Computed values

With ωB97M-V//ωB97X-D3(BJ), we obtain for dissociative electron attachment to gas-phase CF3CH2CH3 producing CF3CH2⁻ and CH3 (parent molecule: 1,1,1-trifluoropropane) (remark: not checked against measurements) a 0 K thermochemical threshold energy of 2.52 eV.

With r2SCAN-D4//ωB97X-D3(BJ), we obtain for the gas-phase reaction CoCp(CO)2 + Si(OH)4 → Co(OSi(OH)3)(CO)2 + CpH (second reactant: a molecular model of a silanol, in a model with no Si-H; surface modeled: silica) (remark: not checked against measurements; the saddle lies below the separated products; part of the path wasn't followed, so the barrier may be higher) an activation enthalpy at 298 K relative to the separated reactants on the singlet surface of 130.3 kJ mol⁻¹.

Calculations on Cs interstitial in hydrogenated amorphous silicon nitride (a-SiN:H, 20 at.% H) (for q = +1, averaged over cells with only the lowest-energy site of each counted) with r²SCAN (remark: the glass is a bond-switching model; the guest binds to a flaw of the glass in some cells) yield a Q_B(Cs) of 0.85 e and a net spin moment of 0 Bohr magnetons.

With CCSD(T)//ωB97X-D3(BJ), we obtain for the gas-phase dissociation BiPh → Bi + Ph (remark: not checked against measurements) a bond strength (BDE, 0 K) of 2.17 eV.

With r²SCAN, we obtain for a free-standing 0.8 nm thick (0001) film of MoP [P-6m2] (5 atomic layers, both faces P-terminated) a relaxed d_1,2 (top layer = 1) of 1.531 Å, a relaxed d_2,3 (top layer = 1) of 1.616 Å and a relaxed d_3,4 (top layer = 1) of 1.616 Å.

Calculations on P on Al's site in wurtzite AlN [P63mc] (charge -3, spin 1/2, about C1 symmetry, nucleus: Al with 4 N at 1.85 to 1.90 Å, 4.67 Å from the atom with the most spin) with DD-PBE0 on HSE06 geometries (remark: this charge is never the stable one) yield an aluminum-27 nuclear quadrupole coupling eQV_zz/h of -3.16 MHz and a Voronoi spin population of the atom of 0.006 electrons.

With CCSD(T)//ωB97X-D3(BJ), we obtain for the gas-phase EI fragmentation SeOF4 + e⁻ → [SeF4]⁺ + O + 2e⁻ (remark: not checked against measurements) a 0 K thermochemical threshold energy of 14.45 eV.

With ωB97M-V/C-PCM//B3LYP-D4, we obtain for the wet chemical oxidation of the Ge-Te bond in GeTe (cluster model GeH2(OH)-TeGeH3) by aqueous Br2 (3 extra explicit H2O, [etchant] = 1 M, multistep oxidation pathway) (remark: this method missed its lab check; in ωB97M-V/SMD it lies below a neighboring minimum, so is no barrier from that side) a ΔG_TS1 relative to the sum of the isolated reactants (Te–Br bond making, T = 25 °C) of 35.2 kJ mol⁻¹.

With PBE0-D3(BJ)/SMD//B3LYP-D4, we obtain for HF-promoted Si–N hydrolysis of the silicon nitride model cluster Si(OH)3-NHSiH3 in water (3 extra explicit H2O, [etchant] = 1 M, associative pathway) (remark: this method missed its lab check; the change with temperature is unreliable; ωB97M-V's Si-N barriers are far below those from measured etch rates) a log10 of the per-bond transition state theory rate in s⁻¹ at 80 °C in 1 M etchant of 3.5.

Calculations on Hf0.5Zr0.5O2:La (Pca2₁, 6.25% cation-site substitution, 1.56% of O sites vacant for charge balance) (ε_biax = -3%, (001) film, one Hf15Zr15La2O63 SQS, monodomain, axes: 1 long, 3 along P (P = 0 in fluorite)) with LDA (remark: not checked against measurements; functionals disagree widely) yield an effective d33 of a film clamped by its substrate, along the film normal of -2.00 pm/V.

Calculations on the reaction SiH3I* → SiH3* + I* on Si-terminated ZrSi2(021) (axes c < a < b) with rev-vdW-DF2 yield a d_TS(Si-I), breaking bond of 2.61 Å, a rigid-slab imaginary frequency at the first-order saddle point, given as a positive number of 21 cm^-1, a Bader charge on the adsorbate in the transition state (net) of -0.21 e and a zero-point energy correction to the forward activation energy of -0.02 eV.

With RPBE, we obtain for Al substituting for Co at the Σ5 (310)[001] symmetric tilt grain boundary in fluorite CoSi2 (with 1.12 solute atoms per square nanometre) (remark: not checked against measurements; a lower structure may exist) an E_seg at the most stable site vs. the same site type in bulk CoSi2 (negative if bound) of -1.96 eV.

With ωB97M-V/SMD//B3LYP-D4 with 12 explicit outer waters, we obtain for the acid ionization [As(H2PO4)(OH)2](aq) ⇌ H⁺(aq) + [As(HPO4)(OH)2]⁻(aq) (ligand, in any protonation state: phosphate) (remark: this method missed its lab check; the method's mean absolute error on like measurements is 1.6 log units) a pKa (25 °C) of -0.1 and a standard molar Gibbs energy of reaction at 25 °C of -0.7 kJ mol⁻¹.

Calculations on an O atom (bonded to C, and to 2 Mo of the surface) of intact adsorbed CF3COOH on pristine Mo(110) (coverage 0.89 × 10¹⁴ cm⁻²) with RPBE ΔSCF on r2SCAN+rVV10 geometries (remark: not checked against measurements) yield an O 1s binding energy plus the adsorbate-free surface's work function minus the 1s binding energy of O bonded to C in gaseous CF3COOH of -3.41 eV.

Calculations on an O atom (bonded to 1 In and 4 Zn; 3.29 Å from the defect) at an O vacancy holding one H (charge +1; as H on metal; the missing O was bonded to 1 In and 3 Zn; nearest metals Zn at 1.9 Å, In at 2.1 Å, Zn at 2.3 Å, Zn at 2.8 Å and Zn at 3.2 Å) in amorphous In-Zn oxide (In:Zn = 1:3) with r²SCAN (remark: not checked against measurements; a learned potential made the glass; without the cell's charged background, about 0.2 eV higher per unit of positive charge; with the core hole its sign may differ) yield an initial-state O 1s core-level binding energy shift relative to the O average in the defect-free film of 0.01 eV and an initial-state contribution to the O 1s binding energy shift, referenced to the same atom with no defect present of 0.08 eV.

Calculations on an isolated neutral Rb–Hf atom pair (lowest-lying state found, rV(r)/(Z_1Z_2) in atomic units) with scalar-relativistic r2SCAN (remark: not checked against measurements) yield a V(r)/[Z₁Z₂e²/(4πε₀r)] at a separation of 0.8 Å of 0.0115, a V(r)/[Z₁Z₂e²/(4πε₀r)] at a separation of 0.9 Å of 0.00811 and a V(r)/[Z₁Z₂e²/(4πε₀r)] at a separation of 1 Å of 0.00577.

Calculations on an isolated pair of neutral Al and Ca atoms (lowest electronic state found, head-on collision, by centre-of-mass energy) with scalar-relativistic PBE0 (remark: not checked against measurements) yield a distance of closest approach at 1000 eV of 0.4255 Å and a distance of closest approach at 3000 eV of 0.264 Å.

Calculations on As_F in rhombohedral YOF with r2SCAN with HSE06 band edges (remark: the host's gap may be too narrow) yield a (1-/2-) level relative to the valence band maximum of 4.29 eV and a (1-/2-) level's depth below the conduction band minimum of 2.34 eV.

With rev-vdW-DF2, we obtain for the reaction TaI5* + AlH2* → TaI4* + AlH2I* on Al-terminated Al3Ta(110) (remark: this method missed its lab check; a lower minimum lies just before the saddle; further bonds break past the saddle) an E_act vs. separately adsorbed reactants of 0.01 eV.

With HSE06-D3(BJ)//r2SCAN+rVV10, we obtain for the reaction [C2H3O2]* + MoCp2H2 → H* + [C2H3O2]MoH(C5H5)2* (MoCp2H2 = bis(cyclopentadienyl)dihydridomolybdenum) at a full inhibitor layer of acetic acid (bound by AcOH + OH* → C2H3O2* + H2O; 5.4 per nm²) on amorphous Al2O3 surface bearing 7.2 OH groups per nm² (cell footprint 1.11 nm²) (remark: not checked against measurements; one patch of a glass that a learned potential made; other bonds change too; the reference layer relaxed to a lower form; the slab has a lower form) a reaction energy with the products still adsorbed, referenced to the separated reactants of 1.42 eV.

Calculations on Rb dissolved interstitially in low-k organosilicate glass (SiCOH) with two CH3 groups for every three Si (for q = +1, averaged over cells with only the lowest-energy site of each counted) with r²SCAN (remark: the glass is a bond-switching model) yield a Q_B(Rb) of 0.92 e and a net spin moment of 0 Bohr magnetons.

Calculations on Al(CH2CHCH2)(C2H5)(a) → Al(C2H5)(a) + CH2CHCH2(a), RhAl(110), Al/Rh termination with harmonic transition-state theory on rev-vdW-DF2 (remark: this method missed its lab check on barriers; a bond is so stretched that an adsorbate may be little more than its pieces) yield a lg(k_fwd/s⁻¹) at 200 °C of 10.7, a lg(k_fwd/s⁻¹) at 300 °C of 11.0 and a lg(k_fwd/s⁻¹) at 400 °C of 11.3.

Calculations on wurtzite Al0.75Sc0.25N alloyed with Y at 16.7% of the cation sites ((0001) film, -1% biaxial strain, one Al28Sc12Y8N48 SQS, lowest-barrier unconstrained switching path found, 48 f.u.) with r²SCAN (remark: not checked against measurements) yield a polarization reversal barrier of 47.4 meV per formula unit.

Calculations on the transition state of the gas-phase ligand exchange Al(CH3)2Cl + Si2H6 → AlH(CH3)2 + SiH3SiH2Cl (singlet path) with ωB97X-D3(BJ) yield an imaginary frequency magnitude of 215 cm^-1, a length of the extra aluminum-silicon bond connecting the two reaction partners of 2.93 Å, an Al-Si Mayer bond order (extra bond between the reactants) of 0.15 and an overall charge on the first reactant's atoms by Hirshfeld (stockholder) partitioning of 0.04 e.